First-principles data

Calculations on gaseous GeCl2I (name: dichloroiodogermyl radical) with binary-encounter-Bethe (BEB) theory on G0W0 levels//ωB97X-D3(BJ) (remark: this method missed its lab check) yield a peak total electron-impact ionization cross section of 15.6 Å².

Calculations on Ta on the Al site in cubic AlGa3P4 (space group P-43m) (an ordered alloy) with HSE06 yield a highest stable charge of 2 e and a lowest stable charge of 0.00 e.

Calculations on the aqueous cleavage of the Si-Ge bond of SiH(OH)2-GeH3 (a cluster model of SiGe) by acid hydrolysis with H3O⁺ (3 further explicit waters, etchant at 1 mol/L, direct path with no adduct) with ωB97M-V/SMD//B3LYP-D4 (remark: this method missed its lab check; probably too high, as the hydronium must stay beside the bond; ωB97M-V's barriers for Ge and SiGe are far above those from measured etch rates) yield a gas-phase electronic part of the Gibbs energy barrier at 25 °C of 230.2 kJ/mol, a continuum solvation part of the Gibbs energy barrier at 25 °C of -172.2 kJ/mol, a zero-point part of the Gibbs energy barrier at 25 °C of 8.2 kJ/mol, a thermal enthalpy part of the Gibbs energy barrier at 25 °C of -5.5 kJ/mol and an entropic (-TΔS) part of the Gibbs energy barrier at 25 °C of 60.7 kJ/mol.

With r2SCAN on r2SCAN+rVV10 geometries, we obtain for an N atom (bonded to 2 H and C, and to Si of the surface) of intact adsorbed aniline on clean hexagonal 4H-SiC(11-20) (coverage 0.93 per nm²) a Bader charge of N (ground state) of -1.35 e, a Bader charge of N (with the core hole, counting its charge) of -1.33 e and an adsorbate's gain of Bader electrons with the core hole (which overstates the charge transfer) of 0.37.

With HSE06, we obtain for Ir on Al's site in wurtzite AlN (space group P63mc) (net spin 2 μB at charge 0 and 3 μB at charge -1) a transition level above valence band (0/-1) of 3.19 eV and a transition level below conduction band (0/-1) of 2.40 eV.

With rev-vdW-DF2, we obtain for the band of the rock of CH3 bonded to N (mixed with the antisymmetric deformation of CH3 bonded to N; the 2nd highest in wavenumber of 4 such; one mode per cell) at the reacting site after the step O-SiMe3* + SiH(NMe2)3 → O-SiH(NMe2)2* + SiMe3(NMe2) (earlier: SiMe3(NMe2) binds at O-H and loses NMe2 as HNMe2) on α-cristobalite SiO2(101) with 4.9 single silanols per nm² (1.6 nm² cell) (remark: not checked against measurements; the product may have lower forms) an infrared intensity (per cell, field normal to the surface) of 11 km/mol.

Calculations on intact adsorbed CoCp(CO)2 on bare monoclinic ZrO2(-111) (coverage 0.75 per nm²) with r2SCAN on r2SCAN+rVV10 geometries yield a shift of the vacuum level by the adsorbate (relative to the adsorbate-free surface) of -0.18 eV.

Calculations on CO2* → CO* + O* on Rh(211) with 7.5 × 10¹⁴ O atoms/cm² present beforehand (1.07 nm² cell) with harmonic transition-state theory on r2SCAN+rVV10//rev-vdW-DF2 (remark: the same calculation in rev-vdW-DF2 missed its lab check on clean surfaces' barriers; the barrier may be too high, as the path starts above the reactants' lowest state; the layer rearranges into a higher form than its reference, and a lower one may exist; the slab's lower magnetic state isn't used) yield a log10 of the forward rate constant in s⁻¹ (200 °C) of 0.5, a log10 of the forward rate constant in s⁻¹ (300 °C) of 2.3, a log10 of the forward rate constant in s⁻¹ (400 °C) of 3.6, a log10 of the backward rate constant in s⁻¹ (300 °C, per site at unit coverages) of 7.5 and a log10 of the reaction probability per collision from the gas (300 °C, if the layer doesn't block it) of -8.5.

Calculations on one N2 molecule on free-standing monolayer h-BN with a triangular 16-atom hole (ten B and six N) whose 12 rim atoms are replaced by O (the relaxed defect's two sides differ, and one is called the upper) with HSE06-D3(BJ) on r2SCAN+rVV10 geometries (remark: r2SCAN+rVV10 missed its lab check on the few such cases measured) yield an adsorption energy (in its physisorption well on the way in from above, negative if bound) of -0.115 eV.

Calculations on aniline adsorbed on β-Si3N4(0001) with 6.0 Cl and 6.0 NH per nm² (coverage 0.67 per nm², intact) with r2SCAN+rVV10 (remark: not checked against measurements) yield an adsorption energy (negative if bound) of -0.41 eV.

With HSE06 (partly with r2SCAN force constants) + T-matrix and Boltzmann transport, we obtain for Mg on Zn's site in ZnInGaO4 (space group R3m) (ordered model, neutral, 1e20 defects/cm³) (remark: the same calculation in r2SCAN missed its lab check; the real, disordered material conducts heat much less well) a mean phonon-defect scattering rate (1 THz) of 0.041 ns⁻¹, a mean phonon-defect scattering rate (1.5 THz) of 0.26 ns⁻¹ and a mean phonon-defect scattering rate (2 THz) of 0.76 ns⁻¹.

With optB88-vdW//rev-vdW-DF2, we obtain for CH3O* on O-precovered Ru(0001), 5.9 O nm⁻² (1.02 nm² cell) (remark: the same calculation in rev-vdW-DF2 missed its lab check on clean surfaces) a formation energy (against CH4(g), H2O(g) and H2(g)) of 0.56 eV and a change in adsorption energy from the clean surface (positive if weaker) of 0.28 eV.

With r2SCAN, we obtain for Be on the Al site in alpha-aluminum oxide (charge 0, C1 but nearly C3 symmetry, local vibrational mode: the only one) (remark: its lab check passed, but had no case like this; a nearby empty level may soften the modes too much; may lie within the host's longitudinal optical band) an isotope shift of the harmonic wavenumber (¹⁸O in place of ¹⁶O at an O 1.59 Å from the defect's Be) of -6.0 cm-1.

With HSE06 at r2SCAN's lattice, we obtain for Al on the Y site adjacent to Zr on the Y site in bixbyite yttria (charge +1, C1 symmetry, local vibrational mode: the 2nd highest of 2 found about its light atoms, mostly of atoms other than the defect's Al) (remark: its lab check passed, but had no case like this; the structure may be metastable in r2SCAN) a harmonic wavenumber of 654 cm-1.

Calculations on Mn/Pt(111) (single adatom, 1.5% biaxial tensile strain) with RPBE (remark: not checked against measurements) yield a hopping diffusion barrier in the easiest direction of 0.137 eV.

With HSE06 + transition-state theory with a kT/h prefactor, we obtain for a regular Hf-O bond near the interface of crystalline monoclinic HfO2(001) on amorphous SiO2 (0.1 Å into the monoclinic HfO2 from interface 2, total charge 0, reaction: among the atoms of Hf-O + H2, a step that breaks Si-O and H-H and forms Si-H, Si-O and O-H) (remark: one path at one site in one model; a more direct path may be much lower; not checked against measurements) a log10 of the zero-point-corrected forward rate per second (at 125 °C) of -16.2, a log10 of the zero-point-corrected forward rate per second (at 400 °C) of -4.1, a log10 of the zero-point-corrected reverse rate per second (at 125 °C) of 2.9 and a log10 of the zero-point-corrected reverse rate per second (at 400 °C) of 7.2.

With ωB97M-V//ωB97X-D3(BJ), we obtain for gas-phase ligand exchange between Ga(C2H5)F2 and Zn(C2H5)2 to form Ga(C2H5)2F and Zn(C2H5)F (remark: not checked against measurements) a reaction enthalpy at 298 K of -13.3 kJ/mol, a Gibbs energy of reaction at 100 °C and 1 bar of -9.5 kJ/mol, a Gibbs energy of reaction at 200 °C and 1 bar of -8.5 kJ/mol, a Gibbs energy of reaction at 300 °C and 1 bar of -7.6 kJ/mol and a Gibbs energy of reaction at 400 °C and 1 bar of -6.6 kJ/mol.

With r2SCAN-D4/SMD//B3LYP-D4 with no outer waters and a literature proton hydration energy, we obtain for the loss of H⁺ and H2O from [Ce(C2H6O7P2)(OH)(H2O)5]⁺ to give [Ce(C2H5O7P2)(OH)(H2O)4] in water (ligand, in any protonation state: 1-hydroxyethane-1,1-diphosphonate) (remark: the same calculation in ωB97M-V/SMD missed its lab check; the method's mean absolute error on like measurements is 4.0 log units) a pKa at 25 °C of 1.6.

With LAK on r2SCAN geometries, we obtain for a Zn atom (bonded to 4 O; 3.23 Å from the defect) at an O vacancy with one H 4.0 Å away (charge -1; as H on metal; the missing O was bonded to 2 Ga and 2 Zn; the metals nearest to the vacant site are Ga at 1.3 Å, Zn at 1.8 Å, Zn at 2.1 Å, Zn at 3.2 Å and Zn at 3.4 Å) in amorphous oxide of Ga and Zn in the atomic ratio 1:1 (remark: such values missed their lab check; a learned potential made the glass; metals trap two of the electrons) a quadrupole coupling C_Q of ⁶⁷Zn of 20.9 MHz.

Calculations on the second transition state of Si-N bond rupture in the wet etching of SiCN by aqueous OH⁻ (cluster model SiF3-N(CH3)SiH3) (3 further explicit waters, etchant at 1 mol/L, associative path; at this point: H transfer) with ωB97M-V/SMD//B3LYP-D4 yield a Si-N Wiberg bond order (bond to the leaving group) of 0.51, an intrinsic atomic orbital charge on the central Si of 1.97 e and an intrinsic atomic orbital charge on the leaving N of -0.90 e.

Calculations on Sr on the Hf site adjacent to Sr on the Hf site in HZO (space group Pc) (polar orthorhombic phase, Hf and Zr in alternate (001) planes, charge -1, spin 1/2, about C1 symmetry, nucleus: Zr with 7 O at 2.02 to 2.29 Å, 3.99 Å from the atom with the most spin) with HSE06 (remark: this charge is never the stable one) yield a net f spin on the atom (in its PAW sphere) of 0.001 electrons.

With BEEF-vdW + harmonic transition-state theory on rescaled rev-vdW-DF2 geometries and vibrations, we obtain for the outward B diffusion step at the TiSi(210) surface terminated by Si and Ti (axes b < c < a, 1.0 B atoms/nm², from its most stable site 2.15 to 4.3 Å deep to that up to 2.15 Å deep) (remark: not checked against measurements) a log10 of the rate constant in s⁻¹ (200 °C) of -6.9, a log10 of the rate constant in s⁻¹ (300 °C) of -3.4 and a log10 of the rate constant in s⁻¹ (400 °C) of -1.0.

Calculations on gaseous Al(hfac) (name: (hexafluoroacetylacetonato)aluminium) with binary-encounter-Bethe (BEB) theory on G0W0 levels//ωB97X-D3(BJ) (remark: this method missed its lab check) yield a peak total electron-impact ionization cross section of 20.5 Å².

With transition-state theory on r2SCAN+rVV10, we obtain for the reaction GeH3C4H9(g) → GeH2C4H9* + H* (dissociative adsorption) at neighbouring atoms of two dimers in one row (bare Si and bare Si) on (001)-oriented silicon with a clean 2×1 surface (2.36 nm² cell) (remark: this method missed its lab check on barriers; a state with two lone dangling bonds may have a lower, spin-polarized form) a log10 of the rate constant of crossing the barrier in s⁻¹ (from the adsorbed state, 400 °C) of 9.9, a log10 of the rate constant of crossing the barrier in s⁻¹ (from the adsorbed state, 600 °C) of 10.5, a log10 of the rate constant of crossing the barrier in s⁻¹ (from the adsorbed state, 800 °C) of 10.8 and a log10 of the rate constant of crossing the barrier in s⁻¹ (from the adsorbed state, 1000 °C) of 11.1.